Calculated properties

According to DFT (r2SCAN), CeRhGe3 [I4mm] has a partial DOS of Ce 5d states at EF per eV and Ce atom of 0.22, a partial DOS of Ce 4f states at EF per eV and Ce atom of 0.44, a partial DOS of Rh 4d states at EF per eV and Rh atom of 0.28, a partial DOS of Ge 4s states at EF per eV and Ge atom of 0.037 and a partial DOS of Ge 4p states at EF per eV and Ge atom of 0.17.
According to DFT (r2SCAN), Ni6IrZn [P4/mmm, No. 123] has a partial DOS of Ni 3d states at EF per eV and Ni atom of 0.79, a partial DOS of Ir 5d states at EF per eV and Ir atom of 0.81 and a partial DOS of Zn 3d states at EF per eV and Zn atom of 0.007.
According to DFT (r2SCAN), Y3Au7Al4 [C2/m, No. 12] has a partial DOS of Y 4d states at EF per eV and Y atom of 0.76, a partial DOS of Au 5d states at EF per eV and Au atom of 0.096 and a partial DOS of Al 3p states at EF per eV and Al atom of 0.49.
At the DFT (r2SCAN) level, Mg2AgAl2 [C2/m, No. 12] shows a partial DOS of Ag 4d states at EF per eV and Ag atom of 0.045 and a partial DOS of Al 3p states at EF per eV and Al atom of 0.35.
At the DFT (r2SCAN) level, La3Ru3Ga [Cmcm, No. 63] shows a partial DOS of La 5d states at EF per eV and La atom of 0.42, a partial DOS of La 4f states at EF per eV and La atom of 0.050, a partial DOS of Ru 4d states at EF per eV and Ru atom of 0.64, a partial DOS of Ga 4s states at EF per eV and Ga atom of 0.059 and a partial DOS of Ga 4p states at EF per eV and Ga atom of 0.36.
At the DFT (r2SCAN) level, YNbSi [I4/mmm, No. 139] shows a partial DOS of Y 4d states at EF per eV and Y atom of 0.55, a partial DOS of Nb 4d states at EF per eV and Nb atom of 0.84 and a partial DOS of Si 3p states at EF per eV and Si atom of 0.31.
According to DFT (r2SCAN), La8CuSi2 [C2/m] has a partial DOS of La 5d states at EF per eV and La atom of 0.96, a partial DOS of La 4f states at EF per eV and La atom of 0.12, a partial DOS of Cu 3d states at EF per eV and Cu atom of 0.12 and a partial DOS of Si 3p states at EF per eV and Si atom of 0.20.
At the DFT (r2SCAN) level, Y3Mg3AgZn2 [P-62m, No. 189] shows a partial DOS of Y 4d states at EF per eV and Y atom of 1.56, a partial DOS of Ag 4d states at EF per eV and Ag atom of 0.028 and a partial DOS of Zn 3d states at EF per eV and Zn atom of 0.014.
According to DFT (r2SCAN), Ca2Pd [Pnma, No. 62] has a partial DOS of Ca 3d states at EF per eV and Ca atom of 0.35 and a partial DOS of Pd 4d states at EF per eV and Pd atom of 0.075.
According to r²SCAN+rVV10, La3MgN [Pmmm, No. 47] has a partial DOS of La 5d states at EF per eV and La atom of 1.18, a partial DOS of La 4f states at EF per eV and La atom of 0.10 and a partial DOS of N 2p states at EF per eV and N atom of 0.15.
At the DFT (r2SCAN) level, NbCrMn4 [F-43m] shows a partial DOS of Nb 4d states at EF per eV and Nb atom of 0.57, a partial DOS of Cr 3d states at EF per eV and Cr atom of 0.61 and a partial DOS of Mn 3d states at EF per eV and Mn atom of 0.46.
At the DFT (r2SCAN) level, NaSrCd2F8 [Pmmm, No. 47] shows a partial DOS of Sr 4d states at EF per eV and Sr atom of 0.012, a partial DOS of Cd 4d states at EF per eV and Cd atom of 0.32 and a partial DOS of F 2p states at EF per eV and F atom of 0.78.
According to r²SCAN+U, Na2NiInO4 [P2/m, No. 10] has a partial DOS of Ni 3d states at EF per eV and Ni atom of 0.23, a partial DOS of In 5s states at EF per eV and In atom of 0.00, a partial DOS of In 5p states at EF per eV and In atom of 0.013 and a partial DOS of O 2p states at EF per eV and O atom of 0.18.
According to DFT (r2SCAN), Y3Pd3Al [Cmcm] has a partial DOS of Y 4d states at EF per eV and Y atom of 0.67, a partial DOS of Pd 4d states at EF per eV and Pd atom of 0.14 and a partial DOS of Al 3p states at EF per eV and Al atom of 0.68.
At the DFT (r2SCAN) level, Y2ZrPt2 [P4/mbm, No. 127] shows a partial DOS of Y 4d states at EF per eV and Y atom of 0.94, a partial DOS of Zr 4d states at EF per eV and Zr atom of 1.59 and a partial DOS of Pt 5d states at EF per eV and Pt atom of 0.21.
At the DFT (r2SCAN) level, SrCaMgIn [F-43m] shows a partial DOS of Sr 4d states at EF per eV and Sr atom of 0.55, a partial DOS of Ca 3d states at EF per eV and Ca atom of 0.46, a partial DOS of In 5s states at EF per eV and In atom of 0.019 and a partial DOS of In 5p states at EF per eV and In atom of 0.72.
At the DFT (r2SCAN) level, ZrAgB [Cmcm, No. 63] shows a partial DOS of Zr 4d states at EF per eV and Zr atom of 0.59, a partial DOS of Ag 4d states at EF per eV and Ag atom of 0.042 and a partial DOS of B 2p states at EF per eV and B atom of 0.081.
At the DFT (r2SCAN) level, Ca3Y5Se8 [R-3m] shows a partial DOS of Ca 3d states at EF per eV and Ca atom of 0.23, a partial DOS of Y 4d states at EF per eV and Y atom of 0.75 and a partial DOS of Se 4p states at EF per eV and Se atom of 0.054.
At the r²SCAN+rVV10 level, CsRb2Te2 [Cmcm] shows a partial DOS of Te 5s states at EF per eV and Te atom of 0.013 and a partial DOS of Te 5p states at EF per eV and Te atom of 0.15.
According to DFT (r2SCAN), CrNiPd4 [C2/m, No. 12] has a partial DOS of Cr 3d states at EF per eV and Cr atom of 1.28, a partial DOS of Ni 3d states at EF per eV and Ni atom of 1.25 and a partial DOS of Pd 4d states at EF per eV and Pd atom of 0.55.
According to r²SCAN+rVV10, HfSnSe4 [P2/m, No. 10] has a partial DOS of Hf 5d states at EF per eV and Hf atom of 0.061, a partial DOS of Sn 5s states at EF per eV and Sn atom of 0.055, a partial DOS of Sn 5p states at EF per eV and Sn atom of 0.007 and a partial DOS of Se 4p states at EF per eV and Se atom of 0.15.
According to DFT (r2SCAN), Ba2DyReO6 [Fm-3m] has a partial DOS of Ba 5d states at EF per eV and Ba atom of 0.081, a partial DOS of Dy 5d states at EF per eV and Dy atom of 0.094, a partial DOS of Re 5d states at EF per eV and Re atom of 2.35 and a partial DOS of O 2p states at EF per eV and O atom of 0.23.
At the DFT (r2SCAN) level, ScZr4Pt5Sn5 [R3m] shows a partial DOS of Sc 3d states at EF per eV and Sc atom of 0.91, a partial DOS of Zr 4d states at EF per eV and Zr atom of 0.45, a partial DOS of Pt 5d states at EF per eV and Pt atom of 0.063, a partial DOS of Sn 5s states at EF per eV and Sn atom of 0.007 and a partial DOS of Sn 5p states at EF per eV and Sn atom of 0.20.
According to DFT (r2SCAN), Ti2NiAl [P4/mmm, No. 123] has a partial DOS of Ti 3d states at EF per eV and Ti atom of 0.78, a partial DOS of Ni 3d states at EF per eV and Ni atom of 0.51 and a partial DOS of Al 3p states at EF per eV and Al atom of 0.12.